Simulation summary

Calculations on Hf2ZrNi2Rh2As4 (space group Pm) with r2SCAN yield a cell volume per atom of 17 Å^3/atom. With r²SCAN+U+rVV10, we obtain for LiAgFeBr5 (space group C2/c) a cell volume per atom of 28 Å^3/atom. With r2SCAN, we obtain for Mg2Au8Al (space group Immm) a cell volume per atom of 18 Å^3/atom. Calculations on V4NiGeC2 (space group P-6m2) with r2SCAN yield a cell volume per atom of 11 Å^3/atom.